{"compound": "Y2Cr2O7 pyrochlore", "method": "r²SCAN", "G [GPa]": 96, "Young's modulus [GPa]": 250}
{"compound": "orthorhombic Lu3Pd2Ga9", "space_group": "#71", "method": "r²SCAN", "G [GPa]": 54, "Young's modulus [GPa]": 138}
{"compound": "TbAlSi2O7", "space_group": "P21/c", "method": "r2SCAN+rVV10", "G [GPa]": 88, "Young's modulus [GPa]": 226}
{"compound": "rhombohedral YInTe2", "space_group": "#160", "method": "r2SCAN+rVV10", "G [GPa]": 19, "Young's modulus [GPa]": 47}
{"compound": "orthorhombic BiScSe3", "space_group": "#62", "method": "r²SCAN", "G [GPa]": 18, "Young's modulus [GPa]": 46}
{"compound": "tetragonal Pa3Al", "space_group": "#139", "method": "r²SCAN", "G [GPa]": 56, "Young's modulus [GPa]": 142}
{"compound": "tetragonal Fe2As", "space_group": "#129", "method": "r²SCAN", "G [GPa]": 34, "Young's modulus [GPa]": 93}
{"compound": "tetragonal ordered Ga0.8Al0.2N", "space_group": "#119", "method": "r²SCAN", "G [GPa]": 116, "Young's modulus [GPa]": 292}